a-HfO₂ (6.7 OH/nm²), reaction O-[C4H12NSi]* + Hf(NMe2)4 → O-Hf(NMe2)3* + [C4H12NSi]NMe2 (Hf(NMe2)4 = tetrakis(dimethylamido)hafnium) at a full inhibitor layer of bis(dimethylamino)dimethylsilane (bound by SiMe2(NMe2)2 + H* → SiC4H12N* + C2H7N; 1.7 per nm²), 1.19 nm² cell, gas at 10 Pa by transition-state theory on rev-vdW-DF2//r2SCAN+rVV10 (remark: not checked against measurements; a higher saddle may lie on the way; an unconfirmed saddle; one patch of a glass that a learned potential made; other bonds change too; with estimated vibrations) -> base-10 logarithm of the per-site net rate in s⁻¹ at 150 °C, assuming no competing reactions -20.0, base-10 logarithm of the per-site net rate in s⁻¹ at 250 °C, assuming no competing reactions -17.5, base-10 logarithm of the per-site net rate in s⁻¹ at 350 °C, assuming no competing reactions -15.8